First-principles data

crystal & space group & theory & remark & result \\
\hline
perovskite RhTmO$_{3}$ & - & r2SCAN meta-GGA & 4f moments left out & net spin moment 0.0 Bohr magnetons per atom \\
orthorhombic thorium diarsenide (ThAs$_{2}$) & Pnma & r2SCAN meta-GGA & - & calculated density 8.71 g/cm³; energy relative to the most stable decomposition products -14 meV/atom; cohesive energy 5.10 eV atom⁻¹; density of states at the Fermi energy 0.05 per eV per atom \\